{"formula": "pristine Ge(100) in the p(2×2) asymmetric-dimer structure", "case": "band of the C-H stretch of CH3 bonded to N (the 3rd highest in wavenumber of 3 such; one mode per cell) at the reacting site after the step Hf(NMe2)4 → Hf(NMe2)3* + NMe2*, computational cell 1.3 nm² in area", "xc": "PBEsol", "remark": "another conformer than in r2SCAN+rVV10; the product may have lower forms", "mean length of the stretching bonds [Å]": 1.114}
{"formula": "(0001) surface of β-Si₃N₄ bearing 6.0 NH₂ and 6.0 NH per square nanometer", "case": "band of the N-H stretch of hydrogen-bonded NH2 bonded to Hf and Si (the higher in wavenumber of 2 such; one mode per cell) at the reacting site after the step N-HfCl(NH2)2* + NH3 → N-Hf(NH2)3* + HCl (earlier: HfCl4 binds at N-H and loses Cl as HCl, then NH3 replaces the grafted group's Cl with NH2, releasing HCl (twice)), computational cell 1.5 nm² in area", "xc": "rev-vdW-DF2", "remark": "the product may have lower forms", "mean length of the stretching bonds [Å]": 1.033}